* Bi₃Sr₅ in No. 193: GGA-PBEsol mass density 5.931 g/cm³, mean distance to the closest neighbouring atom 3.361 angstrom, a 9.641 angstrom, c 7.408 angstrom, mean radius of the first coordination shell around the strontium site 3.683 angstrom; vs measured: density = 5.77 g/cm³ (Mn5Si3 type, X-ray diffraction), a = 9.63, c = 7.67 Å (Mn5Si3 type)
* Sc₂Se₂Te, atomically thin sheet, cell parameters taken from Ga₂Se₂Te: GGA-PBE electron affinity χ 4.72 eV
* Ge3Si3N8 in C2: GGA-PBEsol mean atomic volume 10.4 Å3/atom
* infinite-layer CaCuO₂: GGA-PBE mean atomic volume 12.1 Å3/atom
* O₆SnTiZn₂ in No. 146, [0001] axis strained uniaxially by +0.5%: GGA-PBEsol avg. transverse strain ε_T -0.135 %
* MoO₁₂W₃ in No. 107: rev-vdW-DF2 (remark: doubtful) average electron effective mass 0.24 m_0
* CrNa₂O₂ in No. 71: GGA-PBEsol formation energy from the elements -1.48 eV per atom
* HfO₄Sn in No. 123: CHGNet 0.3.0 (machine-learned potential) mean atomic volume 11.1 Å3/atom
* NbMo in R-3m: DFT-LDA mean atomic volume 16.0 Å3/atom
* Mo2SSe3, sheet, +1.5% biaxial strain in its plane: PET-OMAD-S+D3(BJ) (machine-learned potential) strain energy 6.246 meV/atom, avg. in-plane σ_2D (tension > 0) 2.195 N/m
* Co₃Mn₂Ni₃ in No. 115: revTPSS computed band-gap energy 0.00 eV
* FeMgO₂ in No. 166, [11̄00] axis strained uniaxially by +2%: optB86b-vdW computed band-gap energy 0.00 eV
* Te₂V, atomically thin sheet: GGA-PBE (remark: doubtful) magnetization M 0.22 Bohr magnetons per atom
* Ge₂HfN₄O₂Si in No. 1, uniaxial [010] strain of +2%, laterally clamped: GGA-PBEsol average electron effective mass 0.44 m_0
* delta-NW, +0.8% isotropic strain within the (0001) plane: GGA-PBEsol electronic density of states near the Fermi level (within about 0.2 eV) 0.503 states/eV per atom, average Fermi velocity 7.149 10⁵ m/s, strain energy 2.537 meV/atom, mean biaxial stress (tension positive) 5.031 GPa
* inverse perovskite BaH₃Li: GGA-PBEsol a 3.958 angstrom, mass density 3.945 g/cm³, mean distance to the closest neighbouring atom 2.143 angstrom; vs measured: a = 4.023 Å (inverse cubic perovskite, 298 K, XRD), density = 3.756 g/cm³ (perovskite, X-ray powder diffraction)
* Al₂GaInO₆ in No. 146, -3.6% isotropic strain within the (101̄0) plane: WC computed band-gap energy 3.41 eV
* Sr2HfRuO6 in I4/m: DFT-LDA a 5.566 angstrom, c 7.976 angstrom, mass density 7.402 g/cm³, mean distance to the closest neighbouring atom 2.091 angstrom
* Ti2V2Mn2FeCo in P4mm: SevenNet-0 (machine-learned potential) (remark: without LO-TO splitting) ω_max(Γ) 325 cm^-1
* CuRu2P2I2 in F-43m: GGA-PBE electronic density of states near the Fermi level (within about 0.4 eV) 0.438 states/eV per atom
* N₆TaW₄Zr in No. 156, +0.5% isotropic strain within the (0001) plane: MACE-MPA-0 (machine-learned potential) strain energy 0.422 meV/atom, mean biaxial stress (tension positive) 1.328 GPa
* AlN₃Sc₂ in No. 119: GGA-PBE lowest zone-center optical phonon frequency (negative if imaginary) 175.4 cm^-1, average high-frequency dielectric constant 6.210
* Co3Ni5Si8 in Pm: SevenNet-l3i5 (machine-learned potential) bulk modulus B_0 173 GPa
* F₆PtZn in No. 148, cell parameters taken from NiPtF₆: HSEsol computed band-gap energy 4.18 eV